DFT results

HSE06 predicts that Ru$_{2}$As$_{2}$TeSe in P-1 has a theoretical smallest direct gap of 1.622 eV. PET-OMat-S (machine-learned potential) gives CaMnAlIn2 in P4/mmm (remark: not the ground state) a lowest optical phonon at the zone centre (negative if imaginary) of 45.08 cm⁻¹. r2SCAN predicts that AuCu$_{4}$NiSn$_{2}$ in Amm2 has a theoretical band gap of 0.00 eV. SevenNet-l3i5 (machine-learned potential) gives In$_{3}$Ga$_{2}$P$_{5}$ in C2 a volume of 24.1 Å³/atom. SOGGA gives AlBiS in Cmc21 a density of states within about 0.2 eV of the Fermi level of 0.126 states/eV per atom. TASK gives KInBr3 in R3 a mean electron effective mass of 0.58 m_e. r2SCAN predicts that Hf4Fe4Cu2Rh2AlIn3 in Fmm2 (remark: doubtful) has a volume of 15.8 Å³/atom. TPSS predicts that RuIrNi2Al4 in Pmm2 (remark: doubtful: it includes the strain energy of another functional's geometry) has a formation energy of -0.75 eV/atom.